First-principles data

crystal	space group	system	theory	remark	result
OH⁻-induced Ge–Ge cleavage of GeH2(GeH3)-GeH3 in water (cluster model for Ge)	-	1 M etchant, +4 explicit H2O, direct reaction, no adduct formed	B3LYP-D4/C-PCM	this method missed its lab check; ωB97M-V's barriers for Ge and SiGe are far above those from measured etch rates	ΔG at 25 °C from the lower to the upper of the two points defining the ωB97M-V barrier 110.6 kJ mol⁻¹
a-SiO2 (4.1 OH/nm²)	-	reaction (O)2Si(OEt)2* + H2O → (O)2Si(OH)(OEt)* + EtOH (co-reactant's ligand exchange; following O-H* + Si(OEt)4 → O-Si(OEt)3* + EtOH and then O-H* + O-Si(OEt)3* → (O)2Si(OEt)2* + EtOH; the grafted Si is bonded to two O of the surface), 1.45 nm² surface cell	transition-state theory on HSE06-D3(BJ)//r2SCAN+rVV10	r2SCAN+rVV10 missed its lab check on barriers; one patch of a glass that a learned potential made	lg(k/s⁻¹) for passage over the barrier from the adsorbed state at 300 °C 0.1; lg(k/s⁻¹) for passage over the barrier from the adsorbed state at 400 °C 1.5
bare monoclinic-phase HfO2 (-111) substrate	-	C atom (in C9H17N2Zr; bonded to H, 2 C and Zr; one of 5 alike) of the adsorbed product of the step ZrCp(NMe2)3 → Zr(C5H5)(NMe2)2* + NMe2*, θ = 0.76 nm⁻²	r2SCAN ΔSCF on r2SCAN+rVV10 geometries	not checked against measurements; the product may have lower forms	ΔBE(C 1s) vs. gas-phase ZrCp(NMe2)3 C bonded to H, 2 C and Zr 0.36 eV; initial-state part of the C 1s shift (relative to C bonded to H, 2 C and Zr in gaseous ZrCp(NMe2)3) 1.28 eV; final-state (screening) part of the C 1s shift (relative to C bonded to H, 2 C and Zr in gaseous ZrCp(NMe2)3) -0.92 eV
ordered Hf0.5Zr0.5O2	Pc	complex formed by a gallium atom occupying a hafnium lattice site and a vacant oxygen site, on the O sublattice with 2 Hf and 1 Zr neighbours, average bond length 2.11 Å, total magnetization 0 μB for q = -1 and 1 μB for q = -2	r²SCAN	the host also self-traps holes; such energies were too low in their lab check	vertical PL energy, valence band hole captured by the defect at q = -2 3.44 eV
SiHCl2 adsorbed on Si-terminated CoSi2(111) precovered with 1.3 iPr-amd per nm²	-	1.49 nm² cell, iPr-amd: N,N'-diisopropylacetamidinate	RPBE//rev-vdW-DF2	the same calculation in rev-vdW-DF2 missed its lab check on clean surfaces; the clean surface's cell may differ in width	adsorption energy relative to that on the clean surface (positive = destabilized) 0.68 eV
the reaction CCHCHCHCC* + O* → CCCHCHCC* + OH* on Rh(100)	-	-	rev-vdW-DF2	not checked against measurements	energy change of the surface reaction, each species adsorbed on its own -0.18 eV
corundum (Al2O3)	-	complex formed by a nitrogen atom occupying an oxygen lattice site and a zinc atom occupying an aluminum lattice site, charge +1, spin 1/2, about C1 symmetry, nucleus: O with 1 N at 1.42 Å, 1 Zn at 1.97 Å and 2 Al at 1.99 to 2.16 Å, 1.42 Å from the atom with the most spin	HSE06	this charge is never the stable one	smallest-magnitude principal value of the ¹⁷O hyperfine tensor 7.20 MHz; ¹⁷O principal hyperfine coupling constant (middle by magnitude) 10.8 MHz; oxygen-17 hyperfine interaction tensor eigenvalue farthest from zero -60.9 MHz; core-polarization contribution to the ¹⁷O isotropic hyperfine coupling constant 16.6 MHz
bare Au(111)	-	ordered monolayer of the carboxylic acid C11H5F17O2 (R-COOH → RCOO* + ½ H2, R = 1H,1H,2H,2H-perfluorodecyl), 3.43 molecules per nm², 1 per cell	r2SCAN+rVV10 on rev-vdW-DF2 geometries	this kind of calculation missed its lab check; such changes were mostly too negative; without the herringbone reconstruction	work function shift ΔΦ on coating 1.18 eV